r2SCAN with a full core hole gives an O atom (neighbours Ga at 1.81 Å (which has 4 O), Zn at 1.95 Å (4 O), Zn at 1.95 Å (4 O); 3.22 Å from the defect) at an O vacancy (charge 0; the missing O was bonded to 1 Ga and 3 Zn; nearest metals Zn at 1.4 Å, Zn at 1.8 Å, Zn at 1.9 Å, Ga at 3.0 Å and Zn at 3.4 Å) in amorphous Ga-Zn-O with Ga:Zn = 1:5 (broadening = 1 eV, energy calibrated to expt. ZnO peak) (remark: not checked against measurements; a learned potential made the glass; includes a lasting rearrangement of the glass) a σ_peak (O K-edge absorption, 1st of 3 peaks) of 1.10 Mb, a peak absorption cross section at the oxygen K edge (2nd peak out of 3) of 0.91 Mb and a σ_abs at the 3rd of 3 O K-edge peaks of 0.40 Mb.
r2SCAN on HSE06 geometries predicts that C on Al's site next to Ca on Al's site in α-Al2O3 (space group R-3c) (charge +1, spin 1/2, about C1 symmetry, nucleus: O with 4 Al at 1.87 to 2.04 Å, 2.74 Å from the atom with the most spin) (remark: a lower, rearranged state exists; in a test radical the isotropic part was over 25% off the all-electron value) has an isotropic ¹⁷O HFCC of -7.80 MHz and an axial component of the ¹⁷O hyperfine tensor, (A∥ − A_iso)/2 of -6.79 MHz.
r2SCAN+rVV10 predicts that the etch step SOCl2(g) → Cl (on 3 Y) + SOCl (on 1 O and 1 Y) (SOCl2 breaking its S-Cl bond) on bare (111) surface of cubic bixbyite Y2O3 (A_cell = 1.94 nm²) (remark: charges from the smooth valence density) has a total Bader charge of the gas-derived atoms in the adsorbed product state of -0.29 e.
G0W0@ωB97X-D3(BJ)//ωB97X-D3(BJ) predicts that gaseous NiCp2 (name: bis(cyclopentadienyl)nickel) (remark: not checked against measurements) has an IE of occupied level 1, numbered from the top with degenerate levels merged of 6.9 eV, an IE of occupied level 2, numbered from the top with degenerate levels merged of 8.7 eV, an IE of occupied level 3, numbered from the top with degenerate levels merged of 8.8 eV, an IE of occupied level 4, numbered from the top with degenerate levels merged of 9.0 eV, an IE of occupied level 5, numbered from the top with degenerate levels merged of 9.2 eV and an IE of occupied level 6, numbered from the top with degenerate levels merged of 9.5 eV.
rev-vdW-DF2 predicts that the band of the antisymmetric Si-C stretch of CH3 bonded to Si (mixed with the rock of CH3 bonded to Si; skeletal bend at Si bonded to two C and two O; one mode per cell) at the reacting site after the step O-H* + O-SiMe2(NMe2)* → (O)2SiMe2* + HNMe2 (earlier: SiMe2(NMe2)2 binds at O-H and loses NMe2 as HNMe2) on amorphous InGaZnO4 surface with 6.9 OH groups per nm² (1.2 nm² per periodic cell) (remark: such values missed their lab check in r2SCAN+rVV10; one small patch, and a learned potential made the glass; the product may have lower forms) has a wave number (harmonic) of 767 1/cm.
HISS + one-dimensional multiphonon theory with HSE06 coupling gives the Ta-H pair (Ta_Hf–H_i) in monoclinic HfO2 (space group P21/c) (N↑ − N↓ equivalent to 0 μB at q = +2 and 1 μB at q = +1, higher-lying local minimum at q = +1) (remark: one charge is never the lowest (negative U); the pair isn't bound at some charges; near or past the s-wave limit, so it only shows fast capture; such values missed their lab check badly, and real capture can be far faster) a direct multiphonon electron capture cross-section at 300 K, charge state +2 of 4.1e-14 cm².
rev-vdW-DF2 gives interstitial B at the coincidence interface of B20 CoSi(001) with two sheets of graphene (a single solute atom per 0.77 nm², 4:15 in-plane cell ratio, misoriented by 15°, graphene strained 0.8%/-3%) (remark: not checked against measurements; an idealized interface, with no sites tried inside the graphene; the interface was relaxed in a higher electronic state) a lowest segregation energy relative to an interstitial site in bulk CoSi (negative = favored) of -1.44 eV.
PBE0-D3(BJ)/SMD//B3LYP-D4 gives the NH3-promoted aqueous-phase hydrolysis of the Al-N linkage in the Al(OH)2(H2O)-NHAl(OH)2(H2O) cluster representing AlN (extra explicit H2O: 3, etchant: 1 mol/L, reaction type: hydrolysis) (remark: this method missed its lab check; the change with temperature is unreliable; the metal has fewer neighbors than in many solids, so may react far more easily than its film; the metal may hold too few waters; ωB97M-V's barriers on metals are below measured ones; forms with a further bridge, which can be much lower, were left out) a log10 of the per-bond transition state theory rate in s⁻¹ at 80 °C in 1 M etchant of 5.3.
DLPNO-CCSD(T)/CBS//B3LYP-D4 plus ωB97M-V/SMD solvation with no outer waters gives [Pt(OH)4(H2O)2](aq) + C3H4N2(aq) = [Pt(C3H4N2)(OH)4(H2O)](aq) + H2O (ligand, in any protonation state: imidazole) (remark: not checked against measurements, and ωB97M-V/SMD's mean absolute error on binding constants is 9.3 log units) a log10 equilibrium constant (25 °C) of 12.6.
r2SCAN+rVV10 gives rutile TiO2 with 2 Sc for Ti and 1 O vacancy in 24 formula units (lowest arrangement found, stress-free, space group P1) (remark: not checked against measurements) an average distance from Ti to its bonded neighbors of 1.942 Å, a minimum first-shell bond length R_min of Ti of 1.758 Å, an effective coordination number of Ti of 5.7, a maximum Ti displacement from the ideal position of 0.35 Å, an average distance from Sc to its bonded neighbors of 2.085 Å and a minimum first-shell bond length R_min of Sc of 2.062 Å.
ωB97M-V/SMD//B3LYP-D4 gives the first transition state for Sc-O bond cleavage by F⁻ in the Sc2O3 cluster model ScCl2(H2O)-OSc(OH)2(H2O) in water (3 further explicit waters, etchant at 1 mol/L, a path on which the metal first binds the new group; at this point: Sc-F forms) a Sc–O(leaving group) Wiberg bond index of 0.53, an intrinsic atomic orbital partial charge on the central scandium atom of 1.16 e, a leaving O atom charge (IAO) of -0.84 e and a Wiberg bond order of the Sc–F bond being formed of 0.10.
LAK on r2SCAN geometries gives an O atom (bonded to 3 In and 1 Zn at 2.13 to 2.30 Å) in amorphous In-Zn oxide (In:Zn = 2:1) (defect-free, quenched sample 3) (remark: such values missed their lab check; a learned potential made the glass) a C_Q (e²qQ/h) of ¹⁷O of 2.43 MHz.
LC-ωPBE-D3(BJ)/SMD//B3LYP-D4 predicts that the aqueous cleavage of the Zn-O bond of Zn(OH)(H2O)2-OZn(OH)(H2O)2 (a cluster model of an oxide of In, Ga, Zn or Sn, such as IGZO or ITO) by HF with H3O⁺ (with 3 extra waters treated explicitly, 1 mol L⁻¹ preassembled etchant, metal first coordinates the incoming group) (remark: this method missed its lab check; the change with temperature is unreliable; the metal has fewer neighbors than in many solids, so may react far more easily than its film; the metal may hold too few waters; ωB97M-V's barriers on metals are below measured ones; forms with a further bridge, which can be much lower, were left out) has a log10 of the Eyring rate constant per bond (s⁻¹) at 80 °C and 1 M preassociated etchant of 7.4.
r2SCAN molecular dynamics gives one impact of a neutral 25 eV Ar atom on F/Si(100) at a coverage of 13.5 atoms/nm² (starting from the clean p(2×2) buckled-dimer surface) (incident along the normal, aimed at a point 0.1 Å from the highest atom, which is F, on a line that passes 0.10 Å from F 1.0 Å above the top and 1.01 Å from Si 0.2 Å below the top, slab at 0 K) (remark: one trajectory, not a mean) a projectile–F distance of closest approach of 1.54 Å, a projectile–Si distance of closest approach of 2.49 Å, a maximum recoil energy of any Si target atom of 10.03 eV and a maximum recoil energy of any F target atom of 17.64 eV.
r2SCAN with a full core hole gives an O atom (neighbours In at 2.03 Å (which has 5 O), In at 2.11 Å (5 O), In at 2.19 Å (4 O); 2.59 Å from the defect) at an O vacancy (charge +2; the missing O was bonded to 3 In; nearest metals In at 2.3 Å, In at 2.5 Å, In at 2.8 Å, In at 3.0 Å and In at 3.1 Å) in amorphous oxide with a metal composition of In:Ga:Zn = 4:1:1 (broadening = 1 eV, energy calibrated to expt. ZnO peak) (remark: not checked against measurements; a learned potential made the glass) a σ_peak (O K-edge absorption, 1st of 3 peaks) of 0.91 Mb, a peak absorption cross section at the oxygen K edge (2nd peak out of 3) of 0.71 Mb and a σ_abs at the 3rd of 3 O K-edge peaks of 0.44 Mb.
r2SCAN-D4/SMD//B3LYP-D4 gives the aqueous reaction SiF3-NHSiH3 + F⁻ (Si–N cleavage, SiN_x cluster model) (4 additional explicit H₂O, etchant at 1 mol L⁻¹, associative reaction path) (remark: this method missed its lab check; the change with temperature is unreliable; ωB97M-V's Si-N barriers are far below those from measured etch rates) a log10 of the per-bond transition state theory rate in s⁻¹ at 80 °C in 1 M etchant of 7.8.
PBEsol gives the band of the antisymmetric deformation of CH3 bonded to Si (4 modes per cell) at the reacting site after the step O-H* + SiMe3(OMe) → O-SiMe2(OMe)* + CH4 on amorphous SiO2 with 4.1 OH per nm² (1.5 nm² cell) (remark: not checked against measurements; one small patch, and a learned potential made the glass; the product may have lower forms) an absolute IR intensity A per cell (E-field perpendicular to the surface) of 7.0 km/mol.
BEEF-vdW on rev-vdW-DF2 geometries gives an ordered monolayer of the thiol C12H23F3S (R-SH → RS* + ½ H2, R = 12,12,12-trifluorododecyl) on bare (110)-oriented NiAl surface (coverage 2.89 molecules nm⁻², 1 per surface cell) (remark: this kind of calculation missed its lab check; such changes were mostly too negative) a coating-induced work function change of -0.12 eV.
harmonic transition-state theory on rev-vdW-DF2 predicts that the reaction Ru(chd)(CO)3* → Ru(CO)3* + chd* on Al-terminated RuAl(100) precovered with 1.2 chd per nm² (1.61 nm² cell, chd: 1,3-cyclohexadiene) (remark: this method missed its lab check on clean surfaces' barriers; a lower path may have been missed; DFT didn't follow the whole path; may be too fast, as any rise to the separated fragments isn't counted) has a log10 kf(200 °C) in s⁻¹ of 6.9, a log10 kf(300 °C) in s⁻¹ of 8.1 and a log10 kf(400 °C) in s⁻¹ of 8.9.
optB88-vdW//rev-vdW-DF2 gives the reaction HfI4(g) + 1/2 H2(g) + NH3(g) → HfN(s) + 4 HI(g) (remark: this method missed its lab check, putting depositions too far uphill) a reaction energy without zero-point or thermal corrections of 2.27 eV, a ΔrG at 200 °C, pi = 1 bar for every gas of 1.04 eV, a ΔrG at 300 °C, pi = 1 bar for every gas of 0.87 eV and a ΔrG at 400 °C, pi = 1 bar for every gas of 0.70 eV.
r2SCAN+rVV10 predicts that an orthorhombic (Pca2_1) HfO2(001) ferroelectric capacitor with W(110) electrodes at zero bias (8 cation planes thick, bcc W strained to fit the film, abrupt single-domain model, polarization counted from cubic fluorite, with 1/2 N added for each outermost cation at its top interface, polarized toward the top interface, planes counted from the interface that the polarization points away from) (remark: not checked against measurements) has an out-of-plane polar cation–anion displacement δz in cation plane 2 of 0.28 Å, an out-of-plane polar cation–anion displacement δz in cation plane 3 of 0.29 Å, an out-of-plane polar cation–anion displacement δz in cation plane 4 of 0.29 Å, an out-of-plane polar cation–anion displacement δz in cation plane 5 of 0.30 Å, an out-of-plane polar cation–anion displacement δz in cation plane 6 of 0.30 Å and an out-of-plane polar cation–anion displacement δz in cation plane 7 of 0.30 Å.
r2SCAN on HSE06 geometries gives the Be-Be pair (Be_Ga–Be_Ga) in GaN (charge -1, spin 1/2, about Cs symmetry, nucleus: N with 1 Be at 1.83 Å and 3 Ga at 1.93 Å, 2.76 Å from the atom with the most spin) a ¹⁴N quadrupole coupling constant e²qQ/h of -0.69 MHz and a ∫(ρ↑ − ρ↓) dV over the atom's Voronoi cell of 0.067 electrons.
r2SCAN with semicore states gives an O atom (bonded to 4 In at 2.14 to 2.29 Å) (the lower in coupling of 2 such) in amorphous In2O3 (defect-free, quenched sample 5) (remark: such values missed their lab check; a learned potential made the glass) a C_Q (e²qQ/h) of ¹⁷O of -0.53 MHz.
DD-PBE0 on HSE06 geometries gives the Mg-vacancy pair (Mg_B–v_N) in h-BN (space group P63/mmc) (at the measured lattice, charge +1, spin 1/2, about Cs symmetry, nucleus: B with 3 N at 1.42 to 1.47 Å, 1.42 Å from the atom with the most spin, mean of 2 alike) an isotropic component of the boron-11 hyperfine interaction of 1.93 MHz, an axial part b of the boron-11 hyperfine tensor (where A∥ = a + 2b) of 4.70 MHz, a nuclear quadrupole coupling constant of ¹¹B of 3.66 MHz and a ∫(ρ↑ − ρ↓) dV over the atom's Voronoi cell of 0.013 electrons.
rev-vdW-DF2 on r2SCAN+rVV10 geometries gives one Cr atom on free-standing monolayer 1H-MoS2 with one S vacancy in the upper face, at 6% biaxial tension (remark: the same calculation in r2SCAN+rVV10 missed its lab check) an E_sheet + E_free atom − E_sheet+atom at the most stable site of 3.50 eV, a penetration transition-state energy vs. free atom of -2.83 eV, an energy change from an adatom on the pristine sheet to the most stable site of -1.43 eV and an energy difference between the penetration transition state and an adatom on the pristine sheet, positive if the transition state is higher of -0.77 eV.
r2SCAN on HSE06 geometries predicts that Pt on Ga's site in zinc-blende GaAs (space group F-43m) (charge -2, spin 1/2, about Cs symmetry, nucleus: As with 3 Ga at 2.40 to 2.43 Å and 1 Pt at 2.41 Å, 2.41 Å from the atom with the most spin, mean of 2 alike) (remark: the isotropic part lacks core polarization; in a test radical the isotropic part was over 25% off the all-electron value) has an isotropic part of the ⁷⁵As hyperfine interaction of 46.4 MHz and an axial hyperfine interaction parameter b for ⁷⁵As (where A∥ = a + 2b) of 11.6 MHz.
HSE06 gives the F-Si pair (F_C–Si_C) in 4H-SiC (space group P63mc) (4H polytype, charge 0, spin 1/2, on the quasi-cubic site of C and the quasi-cubic site of C, about C1 symmetry, nucleus: Si with 4 Si at 2.17 to 2.21 Å, part of the defect, 3.51 Å from the atom with the most spin) a ∫(ρ↑ − ρ↓) dV over the atom's Voronoi cell of 0.015 electrons, a l = 0 projected spin population in the atom's PAW sphere of 0.001 electrons and a p contribution to the site's PAW-sphere spin magnetisation of 0.006 electrons.
HSE06 predicts that the Ta-H pair (Ta_Hf–H_i) in HfZrO4 (space group Pc) (alloy with ordered site occupancies, energetically preferred defect structure taken separately for each charge) (remark: not checked against measurements) has a ΔV_rel (q = -1, EF = EV) of 1.8 Å3 and a relaxation volume of the defect with charge -1, electron chemical potential at the CBM of 0.0 Å3.
r2SCAN gives an O atom (bonded to 1 In, 1 Ga and 1 Zn; to 2 In, 1 Ga and 1 Zn without the defect; 3.75 Å from the defect) at an O vacancy holding one H (charge +1; as H on metal; the missing O was bonded to 2 Ga and 1 Zn; nearest metals Ga at 1.7 Å, Ga at 1.7 Å, Zn at 2.6 Å, Ga at 3.5 Å and Zn at 3.5 Å) in amorphous oxide with a metal composition of In:Ga:Zn = 2:3:1 (remark: not checked against measurements; a learned potential made the glass; includes a lasting rearrangement of the glass; without the cell's charged background, about 0.2 eV higher per unit of positive charge; with the core hole its sign may differ) an initial-state O 1s core-level binding energy shift relative to the O average in the defect-free film of 0.09 eV and a defect-induced initial-state shift in the O 1s binding energy of the same atom of -0.17 eV.
rev-vdW-DF2 gives the reaction Ir(MeCp)(chd)* → Ir(chd)* + (MeCp)* on Ir(211) precovered with 7.7 CO per nm² (1.82 nm² cell, chd: 1,3-cyclohexadiene) a breaking Ir-C bond distance at the TS of 2.60 Å, an imaginary frequency of the transition state (magnitude, rigid slab) of 173 1/cm, a Bader charge on the adsorbate in the transition state (net) of 0.04 e and a zero-point energy contribution to the forward activation barrier of -0.04 eV.
PW6B95-D3(BJ)//ωB97X-D3(BJ) gives the reaction of YCl3 with SiHCl3 to form Y(SiCl3)Cl2 and HCl in the gas phase (remark: not checked against measurements; a species has a lower isomer; an atom bridges the metal and another atom in the product) an enthalpy of reaction at 298 K of 141.5 kJ mol⁻¹.
transition-state theory on RPBE//r2SCAN+rVV10 gives the etch step *RuO2 + *F → RuO2F(g) (the Ru is an adatom, and takes F from the terrace) on F-covered Ru(10-10) (1.1 F atoms per nm² on the terrace) (0.92 nm² slab cell) (remark: not checked against measurements; its electronic state is in doubt; r2SCAN+rVV10's magnetism here may be an artefact; the products lie above the transition state) a log10 of the rate constant for crossing the barrier (in s⁻¹) at 25 °C of 1.6, a log10 of the rate constant for crossing the barrier (in s⁻¹) at 250 °C of 6.3 and a log10 of the rate constant for crossing the barrier (in s⁻¹) at 600 °C of 8.8.